When cubic PbZrO3 in Pm-3m (started as Pmmm) is calculated with LDA (remark: doubtful: it includes the strain energy of another functional's geometry), the energy relative to the P4mm phase is 42.39 meV atom⁻¹.
When Pd3Au3Sn2 in Pmm2 (at 8 GPa) is calculated with GGA-PBEsol, the density of states within about 0.2 eV of the Fermi energy is 0.376 states/eV per atom.
When NbMoSe3Te in P3m1 is calculated with LDA, the net magnetization is 0.00 μB/atom.
When CrWN2 in P63/mmc is calculated with GGA-PBE (remark: doubtful), the density of states within about 0.4 eV of the Fermi energy is 0.633 states/eV per atom.
We ran LDA on SnSi2CGe2 in P3m1 and found that its formation energy is 0.34 eV per atom.
We ran revPBE on MoReS2Te2 in P-6m2 and found that its density of states within about 0.2 eV of the Fermi energy is 0.444 states/eV per atom.
When AlH3 in R-3c (at 3 GPa) is calculated with GGA-PBE, the change in cell volume is -8.447 %.
We ran GGA-PBEsol on AgCuSe in P4/nmm (+1% uniaxial strain along [110]) and found that its lattice parameter along the a axis is 4.074 Å, its cell length c is 6.101 Å, its crystal density is 8.213 g/cm³, its mean NN distance is 2.610 Å, its shortest Ag–X distance (X in the first shell) is 2.690 Å and its longest center-to-vertex distance in the Ag coordination polyhedron is 2.918 Å. Experiment gives unstrained AgCuSe (Cu2Sb type, P4/nmm) a = 4.08, c = 6.29 Å. Experiment gives unstrained AgCuSe (tetragonal, P4/nmm) a density of 7.91 g/cm³.
We ran PET-OMAD-S (machine-learned potential) on TiNb2N3 in P-3m1 (remark: without LO-TO splitting) and found that its highest phonon wavenumber at q = 0 (without LO–TO splitting) is 592 cm^-1.
We ran r²SCAN on Pt2Pd2GeSi3 in Pm (+3% uniaxial strain along [001]) and found that its lattice parameter along the a axis is 5.611 Å, its unit-cell edge length b is 3.514 Å, its cell length c is 12.52 Å, its crystal density is 10.22 g/cm³, its mean NN distance is 2.448 Å and its shortest Pt–X distance (X in the first shell) is 2.417 Å.
We ran SCAN on a sheet of W2MoTe2SSe3 (+1.5% biaxial strain in its plane) (remark: doubtful) and found that its electron affinity (EA) is 3.90 eV.
When BaNa2S2 in P-3m1 is calculated with GGA-PBE, the harmonic mean of the directional hole effective masses is 0.994 m₀, the G_Hill is 20.54 GPa, the Young's modulus (Voigt–Reuss–Hill average) is 51.33 GPa, the c11 is 60.62 GPa and the c12 is 20.37 GPa.
When B2NP in R3m (+1.5% biaxial strain in the (0001) plane) is calculated with GGA-PBE, the lattice parameter along the a axis is 2.958 Å, the cell length c is 14.42 Å, the crystal density is 3.037 g/cm³, the mean NN distance is 1.705 Å, the shortest P–X distance (X in the first shell) is 1.871 Å and the longest center-to-vertex distance in the P coordination polyhedron is 1.960 Å.
When TiSiO4 in Fmmm (at 6 GPa) is calculated with GGA-PBE (remark: doubtful), the cell volume per atom is 20.4 Å³/atom.
We ran PBE+D3(BJ) on LiOH in P4/nmm (+2% biaxial strain in the (001) plane) and found that its me* is 0.67 m₀.
When Ba2TiTaO6 in P4/mmm is calculated with GGA-PBE (remark: without LO-TO splitting), the highest phonon wavenumber at q = 0 (without LO–TO splitting) is 579 cm^-1.
We ran r²SCAN on B2 ScAg in Pm-3m and found that its density of states within about 0.2 eV of the Fermi energy is 0.709 states/eV per atom, its mean Fermi velocity ⟨vF⟩ is 5.276 10⁵ m/s, its G_Hill is 33.00 GPa, its Young's modulus (Voigt–Reuss–Hill average) is 88.17 GPa, its c11 is 114.7 GPa and its c12 is 76.89 GPa.
When Mn2CoCuSb2 in P-4m2 (+1.5% biaxial strain in the (100) plane) is calculated with GGA-PBEsol, the cell length c is 6.014 Å, the crystal density is 7.727 g/cm³, the mean NN distance is 2.520 Å, the shortest Co–X distance (X in the first shell) is 2.492 Å, the longest center-to-vertex distance in the Co coordination polyhedron is 2.530 Å and the perpendicular strain ε⊥ along the (100) normal is -1.326 %.
When Pb7S6Se in C2/m (+1% uniaxial strain along [001]) is calculated with CHGNet 0.3.0 (machine-learned potential), the energy difference ΔE with respect to the unstrained lattice is 0.112 meV atom⁻¹ and the uniaxial tensile stress (negative in compression) is 0.161 GPa.
We ran PBE+D3(BJ) on WVS2Se2 in P-6m2 (-2% uniaxial strain along [1-100]) and found that its cell volume per atom is 17.9 Å³/atom.
We ran LDA on FeCoB2 in P21/m and found that its density of states within about 0.2 eV of the Fermi energy is 0.697 states/eV per atom, its near-EF spin polarization is -66.45 % and its highest spin magnetic moment among all atomic sites is 0.959 Bohr magnetons.
When Ge2Y2Te5 in P-3m1 is calculated with r²SCAN+rVV10, the me* is 0.72 m₀.
We ran GGA-PBE on ZrTiSi4 in F222 and found that its longest center-to-vertex distance in the Ti coordination polyhedron is 3.302 Å.
We ran GGA-PBEsol on Hf2MoVO8 in Cmm2 and found that its net magnetization is 0.25 μB/atom.
When Hf3CN2 in C2/m (C2/m order with 50% unlike pairs) is calculated with GGA-PBEsol, the cell volume per atom is 11.7 Å³/atom.
When forsterite (Mg2SiO4) in Pnma is calculated with r²SCAN, the calculated bandgap is 5.57 eV. When Mg2SiO4 (Pnma) is measured, the band gap is 7.8 eV (forsterite).
When GeSiO4 in Cmmm (+2% uniaxial strain along [001]) is calculated with rigid-ion Morse (force field) (remark: without LO-TO splitting), the highest phonon wavenumber at q = 0 (without LO–TO splitting) is 996 cm^-1.
We ran GFN1-xTB (tight binding) on NbMo3S7Se in Pm (+3% biaxial strain in the (001) plane) (remark: doubtful: it relaxed to a cell whose proportions differ from the given one's by over 8%) and found that its density of states within about 0.4 eV of the Fermi energy is 0.462 states/eV per atom, its energy difference ΔE with respect to the unstrained lattice is 16.25 meV atom⁻¹ and its mean in-plane stress σ∥ (positive = tensile) is 4.538 GPa.
When MgZnCu in Imma (+3.6% uniaxial strain along [100]) is calculated with LDA, the lattice parameter along the a axis is 5.087 Å, the unit-cell edge length b is 4.945 Å, the cell length c is 6.815 Å, the crystal density is 5.937 g/cm³, the mean NN distance is 2.574 Å and the shortest Mg–X distance (X in the first shell) is 2.804 Å.
When AuAg2Sn3 in Fmm2 (-3% uniaxial strain along [100]) is calculated with GGA-PBEsol, the mean lateral strain ε_lat is 1.028 %.
When SnSiO4 in C2 (+3% uniaxial strain along [001], other dimensions held) is calculated with MS2 (remark: doubtful), the harmonic mean of the directional hole effective masses is 6.345 m₀.
When SrFe2SnO6 in P4/mmm (at 1.5 GPa) is calculated with GGA-PBEsol, the lattice parameter along the a axis is 3.770 Å, the cell length c is 7.557 Å, the crystal density is 6.402 g/cm³, the mean NN distance is 2.040 Å and the mean Sr-site bond distance (CN = 12) is 2.682 Å.